Calculated properties

Q: What does HSE06 give for a neutral Ti vacancy (site 2 of 2) in Ti6NbMoC4 [R3m] (24-atom cell, from the pure elements) (remark: doubtful: it includes the strain energy of another functional's geometry)?
A: The formation energy is 4.29 eV.

Q: What does r2SCAN+D3(BJ) give for Ca2GeS4 [No. 70]?
A: The mean atomic volume is 24.6 Å3/atom.

Task: estimate the PBEsol result for AgCu2Al2 [No. 127].
Answer: mean atomic volume 14.0 Å3/atom

Q: What does HISS give for an Ir_Rh center in half-Heusler ScRhTe (1/8 substitution)?
A: The theoretical largest gap near E_F is 1.127 eV and the theoretical HOMO-LUMO energy gap ΔE_HL is 1.127 eV.

Task: estimate the LDA result for a nanosheet of InGaS2Se [No. 36] (1-layer) (remark: doubtful: it includes the strain energy of another functional's geometry).
Answer: ΔH_f -0.63 eV atom⁻¹

Q: What does HSE06 give for Ti2Ni2InSb [No. 122]?
A: The direction-averaged hole mass m_h (harmonic mean) is 0.793 m_0.

Task: estimate the WC result for CsMnBr3 [No. 194] (remark: not the ground state).
Answer: total magnetic moment per atom 1.00 μ_B/atom

Q: What does HISS+SOC give for a sheet of MoO2Cl2 [Pmc21] (2 layers)?
A: The theoretical VBM–CBM gap is 3.70 eV.

Task: estimate the PBEsol result for a Mg_i× center in MgCdIn4O8 [No. 160] (28-atom cell, chemical potentials of the pure elements).
Answer: formation energy -0.19 eV

Task: estimate the optB88-vdW result for MgHfBi [I4/mmm].
Answer: D(E) averaged from about 0.4 eV below to about 0.4 eV above E_F 0.446 states/eV per atom

Q: What does r²SCAN give for Nb substituting for Sc in rock-salt ScSe [Fm-3m] (1 in 16)?
A: The length of lattice vector a is 5.460 angstrom, the avg. dopant–NN distance (6 neighbors) is 2.788 angstrom and the relative change in mean atomic volume is -0.072 %.

Task: estimate the HSE06 result for La2YSb2 [P4/mbm].
Answer: D(E) averaged from about 0.4 eV below to about 0.4 eV above E_F 0.665 states/eV per atom

Q: What does LAK give for the (100) surface of Rb5Cl4I [C2/m] (13.6 Å film)?
A: The conduction band minimum below the vacuum level is 0.84 eV.

Q: What does r2SCAN+rVV10 give for a ZrNi4P2(001) slab [No. 136] (5.3 Å thick) (remark: doubtful: it includes the strain energy of another functional's geometry)?
A: The surface energy per unit area is 2.42 J m⁻².

Task: estimate the r²SCAN result for a Cd_Sb center in Sn4SbAs2 [No. 121] (1/5 substitution).
Answer: energy of substitution -0.25 eV

Q: What does vdW-DF3-opt2 give for Hf4Zr3ScAl12 [No. 1]?
A: The D(E) averaged from about 0.4 eV below to about 0.4 eV above E_F is 0.599 states/eV per atom.

Q: What does r2SCAN+D3(BJ) give for a Ba3MoO6(010) slab [No. 12] (9.1 Å thick) (remark: doubtful: the cells may differ in a second way, such as a distortion that only some of them made, so their differences needn't come from the stated change)?
A: The surface energy per unit area is 1.02 J m⁻².

Task: estimate the r2SCAN+rVV10 result for a Rb2NiBr4Cl2(101) slab [No. 139] (17.3 Å thick).
Answer: valence band maximum below the vacuum level 6.05 eV

Task: estimate the r2SCAN+D3(BJ) result for GaAl5As5Sb [No. 6].
Answer: theoretical largest gap near E_F 1.190 eV and theoretical HOMO-LUMO energy gap ΔE_HL 1.190 eV

Task: estimate the HSE06 result for a P_Cl× center in La5Cu4P4O4Cl2 [No. 139] (38-atom cell, chemical potentials of the pure elements) (remark: doubtful: it includes the strain energy of another functional's geometry).
Answer: formation energy 6.34 eV

Q: What does r2SCAN50 give for a Mn_In center in InGaZnO4 [No. 160] (1/7 substitution)?
A: The theoretical HOMO-LUMO energy gap ΔE_HL is 6.226 eV, the net spin magnetisation per cell is 4 μ_B and the largest local spin magnetic moment μ_spin is 3.700 μ_B.

Task: estimate the PBEsol result for a Sc3ZnN(110) slab [No. 63] (9.4 Å thick).
Answer: D(E) averaged from about 0.2 eV below to about 0.2 eV above E_F 0.881 states/eV per atom

Task: estimate the PBEsol result for a CdCoOS(100) slab [No. 129] (11.2 Å thick).
Answer: D(E) averaged from about 0.2 eV below to about 0.2 eV above E_F 0.565 states/eV per atom, spin polarization around the Fermi energy -46.39 % and largest local spin magnetic moment μ_spin 2.085 μ_B

Q: What does PBEsol give for ScNbPt2Sn2 [Pmn21]?
A: The direction-averaged hole mass m_h (harmonic mean) is 0.861 m_0, the G_VRH is 64.17 GPa, the isotropic Young's modulus in the Voigt–Reuss–Hill (VRH) scheme is 167.8 GPa, the Poisson's ratio (Voigt–Reuss–Hill average) is 0.307 and the aggregate compressional wave velocity V_P is 4.720 km s⁻¹.

Task: estimate the WC result for Ni3AgCoCuSn2 [No. 6].
Answer: D(E) averaged from about 0.4 eV below to about 0.4 eV above E_F 0.842 states/eV per atom, spin polarization around the Fermi energy -24.51 % and largest local spin magnetic moment μ_spin 0.768 μ_B

Q: What does vdW-DF-cx give for a C_N center (site 2 of 3) in ScIn5N6 [No. 157] (1/18 substitution) (remark: doubtful: it includes the strain energy of another functional's geometry)?
A: The energy of substitution is 3.93 eV.

Q: What does r²SCAN give for VWMoRu [No. 216]?
A: The mean atomic volume is 14.6 Å3/atom.

Task: estimate the PBEsol result for ScRhAs [No. 189].
Answer: mean atomic volume 16.0 Å3/atom

Task: estimate the r²SCAN result for Sc3WHf3N8 [No. 166].
Answer: mean atomic volume 11.9 Å3/atom

Q: What does PBEsol give for a MgSbSe2I(010) slab [No. 12] (4.0 Å thick)?
A: The conduction band minimum below the vacuum level is 3.89 eV.

Q: What does HSE12s give for a TaAu5(10-10) slab [No. 189] (12.8 Å thick)?
A: The theoretical VBM–CBM gap is 0.00 eV.

Q: What does TM give for an As_Ge center in HfRh6Ge3P [No. 187] (1/9 substitution)?
A: The D(E) averaged from about 0.4 eV below to about 0.4 eV above E_F is 0.482 states/eV per atom.